Calculated properties

Formula & Symmetry & Case & Theory & Remark & Result \\
\hline
vanadium(II) oxide (VO) & No. 129 & (100) face, 9.8 Å film & HISS & - & theoretical band gap 0.00 eV \\
Nb3Ta4C7 & No. 166 & - & r²SCAN & - & formation energy from the elements -0.73 eV/atom \\
Pd2RbF5 & No. 74 & neutral palladium vacancy (4-fold site), 32-atom cell & N12 & - & density of states N(E) averaged over approximately EF ± 0.4 eV 0.364 states/eV per atom \\
MgPb4Se3S2 & No. 1 & - & PET-MAD-S 1.6 (machine-learned potential) & - & bulk elastic modulus 44 GPa \\
Mg2Ta2O7 & P-1 & (010) surface, 5.1 Å film & HSE & - & theoretical minimum direct band gap 5.693 eV \\
MnAu5Cu2 & Pbam & neutral Mn-on-Au antisite (site 2 of 3), 32-atom cell & r²SCAN & - & mean outward NN displacement Δr around the defect -0.030 Å; displacement d_max of the most displaced host atom 0.107 Å \\
CrW5Os2S8 & P1 & - & GGA-PBEsol & - & longitudinal wave velocity of the polycrystalline aggregate 5.230 km s⁻¹; transverse acoustic velocity vT in polycrystalline form 2.832 km s⁻¹; elastic Debye temperature θD 379.2 K \\
Al4Nb2La & No. 139 & vanadium-for-niobium substitution, 1 in 8 & SCAN+rVV10 & doubtful: it includes the strain energy of another functional's geometry & substitution energy E_sub 0.45 eV \\